Calculated properties

| Compound | Symmetry | Functional | Result |
|---|---|---|---|
| Cu₅Au | Cm | r2SCAN meta-GGA | stiffness matrix element C46 2.2 GPa |
| SrWN₃ | C2/m | r2SCAN meta-GGA | stiffness matrix element C46 27.3 GPa |
| BaPdGa₃ | Cmcm | r2SCAN meta-GGA | stiffness matrix element C11 111 GPa; stiffness matrix element C12 48.7 GPa; stiffness matrix element C13 45.4 GPa; stiffness matrix element C22 111 GPa; stiffness matrix element C23 47.0 GPa; stiffness matrix element C33 95.7 GPa |
| Ti₁₁O₁₈ | P1 | r2SCAN+U | stiffness matrix element C11 259 GPa; stiffness matrix element C12 119 GPa; stiffness matrix element C13 126 GPa; stiffness matrix element C22 261 GPa; stiffness matrix element C23 129 GPa; stiffness matrix element C33 280 GPa |